Li<sub>2</sub>TaNbO<sub>6</sub> (space group R3, No. 146), +0.8% equibiaxial strain in (0001) by PBEsol => unit-cell edge length a 5.168 angstrom, unit-cell edge length c 13.71 angstrom, ρ 6.029 g cm⁻³, average nearest-neighbour interatomic distance 1.932 angstrom, shortest bond length from Li to its first coordination sphere 2.056 angstrom, maximum first-shell bond length around lithium 2.282 angstrom
Ba<sub>2</sub>SrZr<sub>2</sub>SnO<sub>9</sub> (space group P3m1, No. 156), P = 8 GPa by PBE => unit-cell edge length a 5.841 angstrom, unit-cell edge length c 7.143 angstrom, ρ 6.352 g cm⁻³, average nearest-neighbour interatomic distance 2.227 angstrom, shortest bond length from O to its first coordination sphere 2.050 angstrom, maximum first-shell bond length around oxygen 2.076 angstrom
Hf2Ti3CN4 (space group R3m), -2% biaxial strain in the (0001) plane by PBE => unit-cell edge length a 3.054 angstrom, unit-cell edge length c 38.41 angstrom, ρ 9.129 g cm⁻³, average nearest-neighbour interatomic distance 2.163 angstrom, shortest bond length from N to its first coordination sphere 2.131 angstrom, maximum first-shell bond length around nitrogen 2.265 angstrom
ordered HfS₀.₅Se₀.₅Te (space group Cm), -1% biaxial strain in the (100) plane by PBE+D3(BJ) => unit-cell edge length a 26.41 angstrom, unit-cell edge length b 3.724 angstrom, unit-cell edge length c 6.459 angstrom, ρ 7.753 g cm⁻³, average nearest-neighbour interatomic distance 2.663 angstrom, shortest bond length from Hf to its first coordination sphere 2.515 angstrom
CuSn<sub>5</sub>O<sub>6</sub> (space group P4mm, No. 99), +1.2% equibiaxial strain in (001) by rev-vdW-DF2 => unit-cell edge length a 3.888 angstrom, unit-cell edge length c 13.77 angstrom, ρ 6.008 g cm⁻³, average nearest-neighbour interatomic distance 2.184 angstrom, shortest bond length from O to its first coordination sphere 1.971 angstrom, maximum first-shell bond length around oxygen 2.275 angstrom
Sb<sub>2</sub>Se<sub>2</sub>Te, atomically thin sheet by r²SCAN => unit-cell edge length a 4.123 angstrom, average nearest-neighbour interatomic distance 2.880 angstrom, distance between the outermost atomic planes 7.133 angstrom, shortest bond length from Sb to its first coordination sphere 2.810 angstrom, maximum first-shell bond length around antimony 3.157 angstrom
YFe4Co2Sn6 (space group Immm) by PBE => unit-cell edge length a 5.380 angstrom, unit-cell edge length b 8.824 angstrom, unit-cell edge length c 9.452 angstrom
Co<sub>2</sub>PdNi<sub>4</sub> (space group R-3m, No. 166), +1.2% equibiaxial strain in (0001) by PBE => unit-cell edge length a 2.585 angstrom, unit-cell edge length c 43.02 angstrom, ρ 9.187 g cm⁻³, average nearest-neighbour interatomic distance 2.485 angstrom, shortest bond length from Co to its first coordination sphere 2.461 angstrom, maximum first-shell bond length around cobalt 2.668 angstrom
Mo<sub>6</sub>SnS<sub>8</sub> (space group R-3, No. 148), uniaxial [0001] strain of +0.8% by PBEsol => unit-cell edge length a 9.032 angstrom, unit-cell edge length c 11.42 angstrom, ρ 5.870 g cm⁻³, average nearest-neighbour interatomic distance 2.420 angstrom, shortest bond length from Mo to its first coordination sphere 2.380 angstrom, maximum first-shell bond length around molybdenum 2.757 angstrom [experimental value: unstrained Mo6SnS8 (rhombohedral, R-3): a = 9.19, c = 11.34 Å (hexagonal axes)]
Ti<sub>4</sub>CN<sub>3</sub> (space group P4/mmm, No. 123), uniaxial [001] strain of -2% by PBE => unit-cell edge length a 3.030 angstrom, unit-cell edge length c 8.375 angstrom, ρ 5.302 g cm⁻³, average nearest-neighbour interatomic distance 2.085 angstrom, shortest bond length from N to its first coordination sphere 2.076 angstrom, maximum first-shell bond length around nitrogen 2.143 angstrom
SnGe (space group Imm2, No. 44) by PBEsol => unit-cell edge length a 4.318 angstrom, unit-cell edge length b 4.324 angstrom, unit-cell edge length c 30.65 angstrom, ρ 5.553 g cm⁻³, average nearest-neighbour interatomic distance 2.611 angstrom, shortest bond length from Ge to its first coordination sphere 2.534 angstrom
Ba₂HfRuO₆ (space group P4/mmm), -1.6% biaxial strain in the (001) plane by r²SCAN (remark: not the ground state) => unit-cell edge length a 4.028 angstrom, unit-cell edge length c 8.276 angstrom, ρ 8.039 g cm⁻³, average nearest-neighbour interatomic distance 2.185 angstrom, shortest bond length from Ba to its first coordination sphere 2.849 angstrom, maximum first-shell bond length around barium 2.926 angstrom